Simulation summary

DFT-PBEsol predicts that monoclinic Hg₄Mg₂S₂Se₃Te (Cm) has a mass density of 6.412 g/cc, a mean nearest-neighbour distance of 2.587 Å, a unit-cell parameter a of 22.11 Å, a unit cell dimension b of 4.293 Å, a length of lattice vector c of 7.398 Å and an angle between the a and c axes of the conventional cell of 109.3 deg.
DFT-r2SCAN predicts that orthorhombic CrIr₅ (Amm2) has a mass density of 20.26 g/cc, a mean nearest-neighbour distance of 2.652 Å, a unit-cell parameter a of 4.324 Å, a unit cell dimension b of 2.719 Å, a length of lattice vector c of 14.13 Å and an average distance from Ir to its 12 nearest neighbors of 2.701 Å.
DFT-r2SCAN predicts that orthorhombic Cd₃HgSSe₃ (Amm2) has a mass density of 5.937 g/cc, a mean nearest-neighbour distance of 2.608 Å, a unit-cell parameter a of 4.310 Å, a unit cell dimension b of 8.610 Å, a length of lattice vector c of 12.16 Å and an average distance from S to its 4 nearest neighbors of 2.584 Å.
DFT-r2SCAN predicts that monoclinic IrKSeTe (C2/m) has a mass density of 7.133 g/cc, a mean nearest-neighbour distance of 2.764 Å, a unit-cell parameter a of 14.87 Å, a unit cell dimension b of 4.007 Å, a length of lattice vector c of 6.906 Å and an angle between the a and c axes of the conventional cell of 97.83 deg.
DFT-HSE06 predicts that monoclinic Au₂Ba₂Sc₂Se₃Te₃ (Pm) has a mass density of 6.605 g/cc, a mean nearest-neighbour distance of 2.825 Å, a unit-cell parameter a of 8.731 Å, a unit cell dimension b of 4.243 Å, a length of lattice vector c of 9.776 Å and an angle between the a and c axes of the conventional cell of 106.9 deg.
DFT-HSE06 gives orthorhombic BaSn₂Sr₅Te₈ (Amm2) a mass density of 5.075 g/cc, a mean nearest-neighbour distance of 3.244 Å, a unit-cell parameter a of 13.37 Å, a unit cell dimension b of 9.403 Å, a length of lattice vector c of 9.543 Å and an average distance from Ba to its 6 nearest neighbors of 3.391 Å.
DFT-r2SCAN predicts that AgNbO3 (P21/c) has a mass density of 6.753 g/cc, a mean nearest-neighbour distance of 1.999 Å, a unit-cell parameter a of 5.592 Å, a unit cell dimension b of 5.507 Å, a length of lattice vector c of 7.947 Å and an angle between the a and c axes of the conventional cell of 91.27 deg. Experiment gives AgNbO3 (phase not stated) a density of 6.8 g/cm³ (theoretical (X-ray) density).
DFT-r2SCAN predicts that monoclinic Co₄GeSi₃ (Cm) has a mass density of 6.835 g/cc, a mean nearest-neighbour distance of 2.309 Å, a unit-cell parameter a of 11.18 Å, a unit cell dimension b of 3.615 Å, a length of lattice vector c of 4.803 Å and an angle between the a and c axes of the conventional cell of 100.5 deg.
HSE06+D3 predicts that monoclinic Ge₂PdPtS₈ (C2/m) has a mass density of 5.030 g/cc, a mean nearest-neighbour distance of 2.360 Å, a unit-cell parameter a of 11.32 Å, a unit cell dimension b of 6.900 Å, a length of lattice vector c of 8.120 Å and an angle between the a and c axes of the conventional cell of 132.9 deg.
DFT-r2SCAN gives Sr2Pd4BiSb (C2/c) a mass density of 7.996 g/cc, a mean nearest-neighbour distance of 2.804 Å, a unit-cell parameter a of 9.478 Å, a unit cell dimension b of 11.39 Å, a length of lattice vector c of 8.589 Å and an angle between the a and c axes of the conventional cell of 123.5 deg.
DFT-PBEsol predicts that Na5LiO6 (R32) has a mass density of 2.468 g/cc, a mean nearest-neighbour distance of 1.954 Å, a unit-cell parameter a of 6.320 Å, a length of lattice vector c of 12.71 Å, an average distance from Li to its 6 nearest neighbors of 2.470 Å and an average distance from Na to its 6 nearest neighbors of 2.353 Å.
DFT-r2SCAN gives BiSbOS2 (Cmc21) a mass density of 6.114 g/cc, a mean nearest-neighbour distance of 2.386 Å, a unit-cell parameter a of 3.819 Å, a unit cell dimension b of 16.52 Å, a length of lattice vector c of 7.075 Å and an avg. NN distance (Bi) of 2.334 Å.
DFT-r2SCAN predicts that orthorhombic GePb₂Se₄ (Ama2) has a mass density of 6.641 g/cc, a mean nearest-neighbour distance of 2.550 Å, a unit-cell parameter a of 10.15 Å, a unit cell dimension b of 10.41 Å, a length of lattice vector c of 7.599 Å and an average distance from Pb to its 8 nearest neighbors of 3.291 Å. Measurements on GePb2Se4 (α, monoclinic, P21/c) find a density of 6.74 g/cm³ (calculated from X-ray cell).
DFT-HSE06 predicts that triclinic AlGaP₂Se₄Te₄ (P1) has a mass density of 4.420 g/cc, a mean nearest-neighbour distance of 2.337 Å, a unit-cell parameter a of 6.554 Å, a unit cell dimension b of 6.576 Å, a length of lattice vector c of 8.643 Å and an average distance from Al to its 4 nearest neighbors of 2.527 Å.
DFT-r2SCAN predicts that monoclinic AgAl₄Au₂Pt (P2₁) has a mass density of 9.940 g/cc, a mean nearest-neighbour distance of 2.544 Å, an angle between the a and c axes of the conventional cell of 90.01 deg, an average distance from Ag to its 11 nearest neighbors of 2.831 Å and an average distance from Pt to its 11 nearest neighbors of 2.820 Å.
DFT-PBEsol predicts that Ta4CoRu7Al4 (P-43m) has a mass density of 11.69 g/cc, a mean nearest-neighbour distance of 2.630 Å, a unit-cell parameter a of 6.100 Å, an average distance from Co to its 8 nearest neighbors of 2.619 Å and an average distance from Ru to its 8 nearest neighbors of 2.644 Å.
HSE06+D3 predicts that In2Al3Ga3Te4S4 (Cm) has a mass density of 4.389 g/cc, a mean nearest-neighbour distance of 2.501 Å, a unit-cell parameter a of 34.22 Å, a unit cell dimension b of 3.881 Å, a length of lattice vector c of 6.732 Å and an angle between the a and c axes of the conventional cell of 101.3 deg.
DFT-r2SCAN gives Pt3AgAuCu2 (P1) a mass density of 16.26 g/cc, a mean nearest-neighbour distance of 2.648 Å, an average distance from Ag to its 12 nearest neighbors of 2.789 Å and an average distance from Au to its 12 nearest neighbors of 2.790 Å.
DFT-r2SCAN predicts that orthorhombic Al₅GaHf₂ (C222) has a mass density of 6.904 g/cc, a mean nearest-neighbour distance of 2.760 Å, a unit-cell parameter a of 5.534 Å, a unit cell dimension b of 8.835 Å, a length of lattice vector c of 5.526 Å and an average distance from Ga to its 12 nearest neighbors of 2.889 Å.
DFT-r2SCAN gives InGaAl2B2Sb6 (P1) a mass density of 5.244 g/cc, a mean nearest-neighbour distance of 2.457 Å, a unit-cell parameter a of 7.234 Å, a unit cell dimension b of 7.245 Å, a length of lattice vector c of 7.305 Å and an average distance from Ga to its 4 nearest neighbors of 2.614 Å.
HSE06+D3 gives rhombohedral CdHg₃Se₈Sn₄ (R3m) a mass density of 6.127 g/cc, a mean nearest-neighbour distance of 2.660 Å, a unit-cell parameter a of 8.382 Å, a length of lattice vector c of 24.33 Å, an average distance from Hg to its 4 nearest neighbors of 2.651 Å and an average distance from Cd to its 4 nearest neighbors of 2.656 Å.
DFT-PBEsol predicts that orthorhombic Al₃F₁₈GdLa₂ (Immm) has a mass density of 3.465 g/cc, a mean nearest-neighbour distance of 1.870 Å, a unit-cell parameter a of 5.781 Å, a unit cell dimension b of 8.184 Å, a length of lattice vector c of 17.38 Å and an average distance from La to its 6 nearest neighbors of 2.306 Å.
DFT-r2SCAN gives Cu4In4SeS7 (Imm2) a mass density of 4.884 g/cc, a mean nearest-neighbour distance of 2.361 Å, a unit-cell parameter a of 7.906 Å, a unit cell dimension b of 7.913 Å, a length of lattice vector c of 11.05 Å and an average distance from S to its 4 nearest neighbors of 2.403 Å.
DFT-r2SCAN predicts that orthorhombic Cd₈O₅SeTe₂ (Pmm2) has a mass density of 6.500 g/cc, a mean nearest-neighbour distance of 2.329 Å, a unit-cell parameter a of 4.148 Å, a unit cell dimension b of 8.377 Å, a length of lattice vector c of 9.659 Å and an average distance from O to its 4 nearest neighbors of 2.258 Å.
DFT-r2SCAN gives tetragonal Pt₃W (I4/mmm) a mass density of 20.94 g/cc, a mean nearest-neighbour distance of 2.753 Å and an average distance from Pt to its 12 nearest neighbors of 2.784 Å.
DFT-PBEsol gives monoclinic Cu₂Ni₅ (C2/m) a mass density of 9.403 g/cc, a mean nearest-neighbour distance of 2.442 Å, a unit-cell parameter a of 10.75 Å, a unit cell dimension b of 2.462 Å, a length of lattice vector c of 6.054 Å and an angle between the a and c axes of the conventional cell of 112.0 deg.
DFT-r2SCAN gives tetragonal BiIn₂Sb (P4̄m2) a mass density of 6.308 g/cc, a mean nearest-neighbour distance of 2.870 Å, an average distance from Sb to its 4 nearest neighbors of 2.857 Å and an average distance from Bi to its 4 nearest neighbors of 2.908 Å.
DFT-r2SCAN predicts that Ag10Te4SeS (C2) has a mass density of 6.839 g/cc, a mean nearest-neighbour distance of 2.628 Å, a unit-cell parameter a of 4.610 Å, a unit cell dimension b of 13.71 Å, a length of lattice vector c of 13.06 Å and an angle between the a and c axes of the conventional cell of 90.01 deg.
DFT-HSE06 gives Sn2SiSeS3 (Cm) a mass density of 3.608 g/cc, a mean nearest-neighbour distance of 2.292 Å, a unit-cell parameter a of 9.749 Å, a unit cell dimension b of 7.699 Å, a length of lattice vector c of 6.246 Å and an angle between the a and c axes of the conventional cell of 120.1 deg.
DFT-r2SCAN gives ZrV3N4 (Pm-3m) a mass density of 6.435 g/cc, a mean nearest-neighbour distance of 2.131 Å, a unit-cell parameter a of 4.262 Å, an average distance from Zr to its 6 nearest neighbors of 2.131 Å and an average distance from V to its 6 nearest neighbors of 2.131 Å.
DFT-r2SCAN gives monoclinic Co₄GeNiRu₃Si₃ (Pm) a mass density of 9.042 g/cc, a mean nearest-neighbour distance of 2.332 Å, a unit-cell parameter a of 5.005 Å, a unit cell dimension b of 4.011 Å, a length of lattice vector c of 6.907 Å and an angle between the a and c axes of the conventional cell of 92.22 deg.
DFT-HSE06 predicts that tetragonal AlN₂Sc (P4̄m2) has a mass density of 3.367 g/cc, a mean nearest-neighbour distance of 1.968 Å, an average distance from Al to its 4 nearest neighbors of 1.933 Å and an average distance from Sc to its 4 nearest neighbors of 2.073 Å.